Calculated properties

According to GGA-PBEsol, Al2SeTeZr2 (#99) (biaxial ε_∥ = -1%, (110) plane) has a power reflection coefficient at 589 nm of 59.38 %, an index of refraction n for 589 nm light of 2.779, an extinction coefficient at 589 nm of 3.617, an index of refraction n for 193 nm light of 1.308 and an extinction coefficient at 193 nm of 2.572. According to r²SCAN+D3(BJ), HfS5 (#63) (remark: doubtful) has a power reflection coefficient at 589 nm of 31.68 % and an extinction coefficient at 589 nm of 1.430. According to r²SCAN, AlGa3NSb3 (#160) (in the Ga3AlNAs3 lattice) has a power reflection coefficient at 589 nm of 28.68 %, an index of refraction n for 589 nm light of 3.247, an extinction coefficient at 589 nm of 0.415, an index of refraction n for 193 nm light of 1.315 and an extinction coefficient at 193 nm of 2.782. According to GGA-PBEsol, Mo2IrCo5 (Amm2) has a power reflection coefficient at 589 nm of 65.91 % and an index of refraction n for 193 nm light of 1.017.